Simulation summary

* 4H-silicon carbide, vacancy–S complex (Va_C–S_C), 4H, q = 0, C site (4 × Si at 1.88–1.90 Å): r2SCAN meta-GGA (remark: such values missed their lab check; the frozen core may make Si's shifts 10 to 20% too large) initial-state Si 2p core-level binding energy shift relative to the pristine crystal, averaged over 2 atoms at 2.2 Å from the defect center (lower value of 2 inequivalent site types at that distance) 0.52 eV, initial-state ΔEB(Si 2p) w.r.t. perfect crystal (one atom at r = 2.2 Å from defect center, higher-valued of 2 site types at this r) 0.60 eV, initial-state Si 2p core-level shift ΔEB with respect to the perfect crystal for the atom at 2.4 Å from the defect centre -0.36 eV, Si 2p core-electron binding energy shift ΔCEBE referenced to defect-free bulk (initial-state model, mean of 2 atoms at a distance of 3.5 Å from the defect centre) -0.47 eV, initial-state Si 2p core-level shift ΔEB with respect to the perfect crystal for the atom at 4.7 Å from the defect centre -0.62 eV
* diamond cubic Si (Fd-3m), Au on Si's site next to Ga on Si's site, charge -2: r2SCAN meta-GGA (remark: such values missed their lab check; one k-point can split like atoms by about 0.3 eV; the frozen core may make Si's shifts 10 to 20% too large) Si 2p core-electron binding energy shift ΔCEBE referenced to defect-free bulk (initial-state model, mean of 3 atoms at a distance of 2.9 Å from the defect centre) -1.08 eV, Si 2p core-electron binding energy shift ΔCEBE referenced to defect-free bulk (initial-state model, mean of 2 atoms at a distance of 3.0 Å from the defect centre) -0.76 eV, initial-state Si 2p core-level shift ΔEB with respect to the perfect crystal for the atom at 3.1 Å from the defect centre -0.81 eV, Si 2p core-electron binding energy shift ΔCEBE referenced to defect-free bulk (initial-state model, mean of 2 atoms at a distance of 4.0 Å from the defect centre) -0.70 eV, Si 2p core-electron binding energy shift ΔCEBE referenced to defect-free bulk (initial-state model, mean of 2 atoms at a distance of 4.1 Å from the defect centre) -0.55 eV, Si 2p core-electron binding energy shift ΔCEBE referenced to defect-free bulk (initial-state model, mean of 3 atoms at a distance of 4.7 Å from the defect centre) -0.51 eV
* zircon-type ZrSiO4, vacancy–F complex (Va_Zr–F_O), q = -1: r2SCAN meta-GGA (remark: such values missed their lab check; the frozen core may make Si's shifts 10 to 20% too large) initial-state Si 2p core-level shift ΔEB with respect to the perfect crystal for the atom at 2.7 Å from the defect centre 0.34 eV, initial-state Si 2p core-level shift ΔEB with respect to the perfect crystal for the atom at 2.9 Å from the defect centre -0.77 eV
* β-silicon nitride, Pt substitutional on Si (Pt_Si), q = -2: r2SCAN meta-GGA (remark: such values missed their lab check; the ground state's spin is unsure; the frozen core may make Si's shifts 10 to 20% too large) initial-state ΔEB(Si 2p) w.r.t. perfect crystal (one atom at r = 3.3 Å from defect center, higher-valued of 2 site types at this r) -1.33 eV, initial-state Si 2p core-level shift ΔEB with respect to the perfect crystal for the atom at 3.4 Å from the defect centre -1.68 eV